defect-free O site near the all-amorphous interface of HfO2 on In3GaZn2O8 (5.5 Å into the amorphous HfO2 from interface 1, total charge +1, reaction: O-H → H on another O, sought towards the channel's middle) was studied in r²SCAN + harmonic transition-state theory (remark: one path at one site in one model; may include a change elsewhere in the stack; only H's modes are counted; no tunnelling; not checked against measurements), where its forward-rate isotope ratio, H over D, at T = 125 °C equals 3.5 and its forward-rate isotope ratio, H over D, at T = 400 °C equals 2.3.

a Ga dangling bond back-bonded to three N atoms near the interface of SiO2 on the polar faces of GaN (0.7 Å into the GaN from interface 1, the Ga face, (0001), of GaN against SiO2, total charge 0, reaction: among the atoms of Ga• + HCl, a step that breaks O-H and forms Ga-Cl) was studied in r²SCAN + harmonic transition-state theory (remark: one path at one site in one model; a more direct path may be much lower; a doubtful saddle; no saddle lies above both ends; only H's modes are counted; no tunnelling; not checked against measurements), where its forward-rate isotope ratio, H over D, at T = 125 °C equals 3.8 and its forward-rate isotope ratio, H over D, at T = 400 °C equals 1.8.

a regular Si-O bond near the interface of HfO2/SiO2 on Si(001) (1.7 Å into the amorphous SiO2 from interface 1, the upper (001) face of Si against SiO2, total charge 0, reaction: among the atoms of Si-O + H2O, a step that breaks Hf-O and O-H and forms O-H and Si-O) was studied in r²SCAN + harmonic transition-state theory (remark: one path at one site in one model; a more direct path may be much lower; only H's modes are counted, with one too many at the saddle; no tunnelling; not checked against measurements), where its forward-rate isotope ratio, H over D, at T = 125 °C equals 1.7, its forward-rate isotope ratio, H over D, at T = 400 °C equals 1.3, its deuterium kinetic isotope effect (k_H/k_D) for the backward reaction at 125 °C equals 1.5 and its deuterium kinetic isotope effect (k_H/k_D) for the backward reaction at 400 °C equals 1.2.

a regular Al-O bond near the interface of amorphous Al2O3 on amorphous InGaZnO4 (0.8 Å into the amorphous Al2O3 from interface 2, total charge 0, reaction: Al-O + H2 → Al-H + H-O) was studied in r²SCAN + harmonic transition-state theory (remark: one path at one site in one model; a doubtful saddle; no saddle lies above both ends; only H's modes are counted; no tunnelling; not checked against measurements), where its forward-rate isotope ratio, H over D, at T = 125 °C equals 1.3 and its forward-rate isotope ratio, H over D, at T = 400 °C equals 1.3.

V_O defect in the interface region of a-HfO2 on a-InGa3Zn2O8 (2.0 Å into the amorphous HfO2 from interface 2, total charge +2, reaction: H in the O vacancy + H on a nearby anion → the vacancy + H2) was studied in r²SCAN + harmonic transition-state theory (remark: one path at one site in one model; the reactants have a lower arrangement; only H's modes are counted; no tunnelling; not checked against measurements), where its forward-rate isotope ratio, H over D, at T = 125 °C equals 3.2 and its forward-rate isotope ratio, H over D, at T = 400 °C equals 2.1.

Within r²SCAN + harmonic transition-state theory, a regular Al-O bond near the interface of Al2O3 on As-terminated In0.5Ga0.5As(001) (1.0 Å into the amorphous Al2O3 from interface 1, the upper As-terminated (001) face of In0.5Ga0.5As against Al2O3, total charge 0, reaction: Al-O + H2 → Al-H + H-O) (remark: one path at one site in one model; the bonds that change differ from those named; only H's modes are counted; no tunnelling; not checked against measurements) is found to have a forward-rate isotope ratio, H over D, at T = 125 °C of 1.5, a forward-rate isotope ratio, H over D, at T = 400 °C of 1.7, a deuterium kinetic isotope effect (k_H/k_D) for the backward reaction at 125 °C of 2.6 and a deuterium kinetic isotope effect (k_H/k_D) for the backward reaction at 400 °C of 2.0.

a near-interface Si dangling bond backed by three C, Al2O3 on 4H-SiC(0001) (0.8 Å into the 4H-SiC from interface 1, the Si face, (0001), of 4H-SiC against Al2O3, total charge 0, reaction: Si• + H2O → Si-OH + H) was studied in r²SCAN + harmonic transition-state theory (remark: one path at one site in one model; an end point may not be fully relaxed; more than one step, with one saddle converged; only H's modes are counted, with one too many at the saddle; no tunnelling; not checked against measurements), where its forward-rate isotope ratio, H over D, at T = 125 °C equals 1.1 and its forward-rate isotope ratio, H over D, at T = 400 °C equals 1.1.

Within r²SCAN + harmonic transition-state theory, V_O defect in the interface region of a-Al2O3 on a-In3GaZn2O8 (0.4 Å into the amorphous Al2O3 from interface 1, total charge +2, reaction: H in the O vacancy + H on a nearby anion → the vacancy + H2) (remark: one path at one site in one model; may include a change elsewhere in the stack; only H's modes are counted; no tunnelling; not checked against measurements) is found to have a forward-rate isotope ratio, H over D, at T = 125 °C of 3.5, a forward-rate isotope ratio, H over D, at T = 400 °C of 2.3, a deuterium kinetic isotope effect (k_H/k_D) for the backward reaction at 125 °C of 2.3 and a deuterium kinetic isotope effect (k_H/k_D) for the backward reaction at 400 °C of 2.1.

Within r²SCAN + harmonic transition-state theory, near-interface O vacancy in Al2O3/GaN(0001) (0.8 Å into the amorphous Al2O3 from interface 1, the Ga face, (0001), of GaN against Al2O3, total charge +1, reaction: H in the O vacancy → the vacancy + H on a nearby anion) (remark: one path at one site in one model; only H's modes are counted; no tunnelling; not checked against measurements) is found to have a forward-rate isotope ratio, H over D, at T = 125 °C of 1.8 and a forward-rate isotope ratio, H over D, at T = 400 °C of 1.6.

Within r²SCAN + harmonic transition-state theory, V_O defect in the interface region of a-HfO2 on a-Al2O3 (5.5 Å into the amorphous HfO2 from interface 1, total charge +1, reaction: H in the O vacancy → the vacancy + H on a nearby anion) (remark: one path at one site in one model; only H's modes are counted; no tunnelling; not checked against measurements) is found to have a forward-rate isotope ratio, H over D, at T = 125 °C of 1.3, a forward-rate isotope ratio, H over D, at T = 400 °C of 1.4, a deuterium kinetic isotope effect (k_H/k_D) for the backward reaction at 125 °C of 3.6 and a deuterium kinetic isotope effect (k_H/k_D) for the backward reaction at 400 °C of 2.2.

Within r²SCAN + harmonic transition-state theory, oxygen vacancy near the SiO2/Si(001) interface (0.0 Å into the Si from interface 1, total charge 0, reaction: Si-Si + H2O → Si-OH + H-Si) (remark: one path at one site in one model; may include a change elsewhere in the stack; an end point may not be fully relaxed; only H's modes are counted, with one too many at the saddle; no tunnelling; not checked against measurements) is found to have a forward-rate isotope ratio, H over D, at T = 125 °C of 2.4, a forward-rate isotope ratio, H over D, at T = 400 °C of 1.6, a deuterium kinetic isotope effect (k_H/k_D) for the backward reaction at 125 °C of 1.1 and a deuterium kinetic isotope effect (k_H/k_D) for the backward reaction at 400 °C of 1.0.

a regular Si-N bond near the interface of Si2N2O on Si(001) (2.2 Å into the amorphous Si2N2O from interface 1, total charge 0, reaction: Si-N + H2 → Si-H + H-N) was studied in r²SCAN + harmonic transition-state theory (remark: one path at one site in one model; only H's modes are counted, with one too many at the saddle; no tunnelling; not checked against measurements), where its forward-rate isotope ratio, H over D, at T = 125 °C equals 0.8, its forward-rate isotope ratio, H over D, at T = 400 °C equals 0.9, its deuterium kinetic isotope effect (k_H/k_D) for the backward reaction at 125 °C equals 1.9 and its deuterium kinetic isotope effect (k_H/k_D) for the backward reaction at 400 °C equals 1.2.

a near-interface C dangling bond backed by three Si, SiO2 on the polar faces of 4H-SiC, model 3 (0.7 Å into the 4H-SiC from interface 2, the C face, (000-1), of 4H-SiC against SiO2, total charge 0, reaction: C• + H2 → C-H + H) was studied in r²SCAN + harmonic transition-state theory (remark: one path at one site in one model; only H's modes are counted; no tunnelling; the same calculation in HSE06 missed its lab check), where its forward-rate isotope ratio, H over D, at T = 125 °C equals 4.4, its forward-rate isotope ratio, H over D, at T = 400 °C equals 2.8, its deuterium kinetic isotope effect (k_H/k_D) for the backward reaction at 125 °C equals 2.6 and its deuterium kinetic isotope effect (k_H/k_D) for the backward reaction at 400 °C equals 2.0.

a near-interface Ge dangling-bond defect backed by one Ge and two Si at SiO2 on relaxed Si0.25Ge0.75(001) (1.4 Å into the Si0.25Ge0.75 from interface 1, total charge 0, reaction: Ge• + HF → Ge-F + H) was studied in r²SCAN + harmonic transition-state theory (remark: one path at one site in one model; the released atom ends up bonded, not free; only H's modes are counted; no tunnelling; not checked against measurements), where its forward-rate isotope ratio, H over D, at T = 125 °C equals 5.4, its forward-rate isotope ratio, H over D, at T = 400 °C equals 2.8, its deuterium kinetic isotope effect (k_H/k_D) for the backward reaction at 125 °C equals 2.6 and its deuterium kinetic isotope effect (k_H/k_D) for the backward reaction at 400 °C equals 1.8.

Within r²SCAN + harmonic transition-state theory, a Si dangling bond back-bonded to three N atoms near the interface of Si3N4 on the polar faces of GaN (5.1 Å into the amorphous Si3N4 from interface 2, the N face, (000-1), of GaN against Si3N4, total charge 0, reaction: Si-H → bare Si + H on a nearby anion) (remark: one path at one site in one model; only H's modes are counted; no tunnelling; not checked against measurements) is found to have a forward-rate isotope ratio, H over D, at T = 125 °C of 2.0, a forward-rate isotope ratio, H over D, at T = 400 °C of 1.7, a deuterium kinetic isotope effect (k_H/k_D) for the backward reaction at 125 °C of 3.9 and a deuterium kinetic isotope effect (k_H/k_D) for the backward reaction at 400 °C of 2.4.

an O vacancy near the interface of amorphous HfO2 on amorphous InGaZn4O7 (0.2 Å into the amorphous HfO2 from interface 1, total charge 0, reaction: the O vacancy + H2 → 2 H on its cations) was studied in r²SCAN + harmonic transition-state theory (remark: one path at one site in one model; more than one step, with one saddle converged; only H's modes are counted; no tunnelling; not checked against measurements), where its forward-rate isotope ratio, H over D, at T = 125 °C equals 1.4, its forward-rate isotope ratio, H over D, at T = 400 °C equals 1.5, its deuterium kinetic isotope effect (k_H/k_D) for the backward reaction at 125 °C equals 0.7 and its deuterium kinetic isotope effect (k_H/k_D) for the backward reaction at 400 °C equals 0.9.

Within r²SCAN + harmonic transition-state theory, Ge dangling bond with two Ge and one O back bonds near the Ge(001)/GeO2 interface (0.9 Å into the Ge from interface 1, total charge 0, reaction: Ge-H → H in one of that atom's back bonds) (remark: one path at one site in one model; only H's modes are counted; no tunnelling; not checked against measurements) is found to have a forward-rate isotope ratio, H over D, at T = 125 °C of 1.8, a forward-rate isotope ratio, H over D, at T = 400 °C of 1.6, a deuterium kinetic isotope effect (k_H/k_D) for the backward reaction at 125 °C of 1.4 and a deuterium kinetic isotope effect (k_H/k_D) for the backward reaction at 400 °C of 1.4.

V_O defect in the interface region of a-SiO2 on a-InGaZnO4 (0.3 Å into the amorphous SiO2 from interface 1, total charge 0, reaction: the O vacancy + H2 → 2 H on its cations) was studied in r²SCAN + harmonic transition-state theory (remark: one path at one site in one model; may include a change elsewhere in the stack; only H's modes are counted; no tunnelling; not checked against measurements), where its forward-rate isotope ratio, H over D, at T = 125 °C equals 2.6, its forward-rate isotope ratio, H over D, at T = 400 °C equals 2.2, its deuterium kinetic isotope effect (k_H/k_D) for the backward reaction at 125 °C equals 2.0 and its deuterium kinetic isotope effect (k_H/k_D) for the backward reaction at 400 °C equals 1.7.

A Si dangling bond (backed by three Si, a centre of the Pb family) near the interface of SiO2 on Si0.75Ge0.25(110) strained to the silicon lattice (0.9 Å into the Si0.75Ge0.25 from interface 1, total charge 0, reaction: Si• + H2 → Si-H + H) was studied in r²SCAN + harmonic transition-state theory (remark: one path at one site in one model; the released atom ends up bonded, not free; the reactants have a lower arrangement; only H's modes are counted; no tunnelling; the same calculation in HSE06 missed its lab check), where its forward-rate isotope ratio, H over D, at T = 125 °C equals 4.2 and its forward-rate isotope ratio, H over D, at T = 400 °C equals 2.8.

an O vacancy near the interface of amorphous SiO2 on β-Ga2O3(-201) (1.0 Å into the β-Ga2O3 from interface 1, total charge +1, reaction: H in the O vacancy → the vacancy + H on a nearby anion) was studied in r²SCAN + harmonic transition-state theory (remark: one path at one site in one model; only H's modes are counted; no tunnelling; not checked against measurements), where its forward-rate isotope ratio, H over D, at T = 125 °C equals 1.7, its forward-rate isotope ratio, H over D, at T = 400 °C equals 1.5, its deuterium kinetic isotope effect (k_H/k_D) for the backward reaction at 125 °C equals 4.2 and its deuterium kinetic isotope effect (k_H/k_D) for the backward reaction at 400 °C equals 2.5.

Within r²SCAN + harmonic transition-state theory, a Si dangling bond (backed by three Si, a model of the Pb1 centre) near the interface of Si4O5N2/Si(001) interface (1.0 Å into the Si from interface 2, total charge 0, reaction: Si-H → bare Si + H on a nearby anion) (remark: one path at one site in one model; only H's modes are counted, with one too many at the saddle; no tunnelling; the same calculation in HSE06 missed its lab check) is found to have a forward-rate isotope ratio, H over D, at T = 125 °C of 1.3 and a forward-rate isotope ratio, H over D, at T = 400 °C of 1.2.

Within r²SCAN + harmonic transition-state theory, an Al dangling bond (backed by three N) near the interface of Si3N4 on the polar faces of Al0.25Ga0.75N (0.7 Å into the Al0.25Ga0.75N from interface 1, the metal face, (0001), of Al0.25Ga0.75N against Si3N4, total charge 0, reaction: Al• + H2 → Al-H + H) (remark: one path at one site in one model; the H2 is bound to the site; the released atom ends up bonded, not free; only H's modes are counted; no tunnelling; not checked against measurements) is found to have a forward-rate isotope ratio, H over D, at T = 125 °C of 1.7, a forward-rate isotope ratio, H over D, at T = 400 °C of 1.5, a deuterium kinetic isotope effect (k_H/k_D) for the backward reaction at 125 °C of 5.6 and a deuterium kinetic isotope effect (k_H/k_D) for the backward reaction at 400 °C of 2.8.

an O vacancy near the interface of orthorhombic Hf0.5Zr0.5O2(100) on amorphous SiO2 (0.3 Å into the orthorhombic Hf0.5Zr0.5O2 from interface 1, total charge 0, reaction: the O vacancy + H2 → 2 H on its cations) was studied in r²SCAN + harmonic transition-state theory (remark: one path at one site in one model; the bonds that change differ from those named; the reactants have a lower arrangement; only H's modes are counted; no tunnelling; not checked against measurements), where its forward-rate isotope ratio, H over D, at T = 125 °C equals 2.3 and its forward-rate isotope ratio, H over D, at T = 400 °C equals 2.1.

an O vacancy near the interface of amorphous HfO2 on amorphous InGaZnO4 (1.1 Å into the amorphous HfO2 from interface 1, total charge +1, reaction: H in the O vacancy → the vacancy + H on a nearby anion) was studied in r²SCAN + harmonic transition-state theory (remark: one path at one site in one model; may include a change elsewhere in the stack; only H's modes are counted; no tunnelling; not checked against measurements), where its forward-rate isotope ratio, H over D, at T = 125 °C equals 1.6 and its forward-rate isotope ratio, H over D, at T = 400 °C equals 1.5.

an As dangling bond (back-bonded to two Ga) near the Al2O3/As-terminated GaAs(001) interface (0.7 Å into the GaAs from interface 1, the upper As-terminated (001) face of GaAs against Al2O3, total charge +1, reaction: As-H + H in a bond of the channel → bare As + H2) was studied in r²SCAN + harmonic transition-state theory (remark: one path at one site in one model; the bonds that change differ from those named; an end point may not be fully relaxed; a higher saddle may be missing; more than one step, with one saddle converged; the path dips below its start; the reactants have a lower arrangement; only H's modes are counted, with one too many at the saddle; no tunnelling; not checked against measurements), where its forward-rate isotope ratio, H over D, at T = 125 °C equals 1.0 and its forward-rate isotope ratio, H over D, at T = 400 °C equals 1.0.

Within r²SCAN + harmonic transition-state theory, a near-interface Ge dangling-bond defect backed by one Ge and two Si at SiO2 on relaxed Si0.5Ge0.5(001) (0.5 Å into the Si0.5Ge0.5 from interface 2, total charge 0, reaction: Ge• + H2 → Ge-H + H) (remark: one path at one site in one model; the released atom ends up bonded, not free; the reactants have a lower arrangement; only H's modes are counted, with one too many at the saddle; no tunnelling; the same calculation in HSE06 missed its lab check) is found to have a forward-rate isotope ratio, H over D, at T = 125 °C of 2.3 and a forward-rate isotope ratio, H over D, at T = 400 °C of 1.7.

a dangling bond on a Si atom with two Si-Ge bonds and one Si-Si bond near the interface of a HfO2/SiO2 gate stack on Si0.75Ge0.25(001) pseudomorphically strained to Si (0.6 Å into the Si0.75Ge0.25 from interface 4, the lower (001) face of Si0.75Ge0.25 against SiO2, total charge 0, reaction: Si-F + H2O → Si-OH + HF) was studied in r²SCAN + harmonic transition-state theory (remark: one path at one site in one model; only H's modes are counted, with one too many at the saddle; no tunnelling; not checked against measurements), where its forward-rate isotope ratio, H over D, at T = 125 °C equals 2.2, its forward-rate isotope ratio, H over D, at T = 400 °C equals 1.6, its deuterium kinetic isotope effect (k_H/k_D) for the backward reaction at 125 °C equals 1.7 and its deuterium kinetic isotope effect (k_H/k_D) for the backward reaction at 400 °C equals 1.3.

Within r²SCAN + harmonic transition-state theory, an O vacancy near the interface of amorphous Al2O3 on β-Ga2O3(-201) (5.0 Å into the amorphous Al2O3 from interface 1, total charge +1, reaction: H in the O vacancy → the vacancy + H on a nearby anion) (remark: one path at one site in one model; the reactants have a lower arrangement; only H's modes are counted; no tunnelling; not checked against measurements) is found to have a forward-rate isotope ratio, H over D, at T = 125 °C of 1.8 and a forward-rate isotope ratio, H over D, at T = 400 °C of 1.5.

an O vacancy near the interface of amorphous HfO2 on amorphous In2O3 (0.3 Å into the amorphous In2O3 from interface 2, total charge +1, reaction: H in the O vacancy → the vacancy + H on a nearby anion) was studied in r²SCAN + harmonic transition-state theory (remark: one path at one site in one model; only H's modes are counted; no tunnelling; not checked against measurements), where its forward-rate isotope ratio, H over D, at T = 125 °C equals 1.7 and its forward-rate isotope ratio, H over D, at T = 400 °C equals 1.5.

Within r²SCAN + harmonic transition-state theory, Si dangling bond with two Si and one O back bonds near the Si(001)/HfO2 interface (0.4 Å into the Si from interface 1, the upper (001) face of Si against HfO2, total charge 0, reaction: Si-H → bare Si + H on a nearby anion) (remark: one path at one site in one model; only H's modes are counted; no tunnelling; the same calculation in HSE06 missed its lab check) is found to have a forward-rate isotope ratio, H over D, at T = 125 °C of 2.3 and a forward-rate isotope ratio, H over D, at T = 400 °C of 1.8.

Within r²SCAN + harmonic transition-state theory, nitrogen vacancy near the Si3N4/Si(001) interface (2.1 Å into the amorphous Si3N4 from interface 1, total charge +2, reaction: H in the N vacancy → the vacancy + H on a nearby anion) (remark: one path at one site in one model; only H's modes are counted; no tunnelling; not checked against measurements) is found to have a forward-rate isotope ratio, H over D, at T = 125 °C of 2.3 and a forward-rate isotope ratio, H over D, at T = 400 °C of 1.8.

an O dangling bond (backed by one Hf) near the interface of amorphous HfO2 on monolayer WS2 (1.4 Å into the amorphous HfO2 from interface 1, total charge 0, reaction: O-H + H′2 → O-H′ + HH′) was studied in r²SCAN+rVV10 + harmonic transition-state theory (remark: one path at one site in one model; more than one step, with one saddle converged; only H's modes are counted, with one too many at the saddle; no tunnelling; not checked against measurements), where its forward-rate isotope ratio, H over D, at T = 125 °C equals 1.3, its forward-rate isotope ratio, H over D, at T = 400 °C equals 1.3, its deuterium kinetic isotope effect (k_H/k_D) for the backward reaction at 125 °C equals 1.3 and its deuterium kinetic isotope effect (k_H/k_D) for the backward reaction at 400 °C equals 1.3.